r2SCAN+rVV10 gives the reaction GeH3CH3(g) → GeH2CH3* + H* (dissociative adsorption) at the two atoms of one dimer (bare Si and bare Si) on otherwise Cl-saturated Si(001)(2×1) (2.36 nm² cell) (remark: not checked against measurements) a reactant adsorption energy (negative if bound) of -0.83 eV and a reaction energy ΔE, separated reactants → product of -2.66 eV.